Simulation summary

crystal	system	functional	remark	200 °C forward rate constant per site at unit coverages, log10(k/s⁻¹)	300 °C forward rate constant per site at unit coverages, log10(k/s⁻¹)	400 °C forward rate constant per site at unit coverages, log10(k/s⁻¹)
the reaction Rh(cod)(Cp)* + O* → Rh(cod)* + cyclo[CH(O)CHCHCHCH]* on Rh(211) precovered with 7.9 O per nm²	1.78 nm² cell, cod: 1,5-cyclooctadiene	harmonic transition-state theory on optB88-vdW//rev-vdW-DF2	the same calculation in rev-vdW-DF2 missed its lab check on clean surfaces' barriers; the surface itself rearranges; the layer rearranges into a higher form than its reference, and a lower one may exist; an adsorbate's ring lies on the surface, and has nearly left its metal; the barrier may be too high, as the path starts above the reactants' lowest state; the barrier may be too low, as DFT didn't follow the whole path; DFT didn't follow the whole path; may be too fast, as any rise to the separated fragments isn't counted	-2.5	0.4	2.5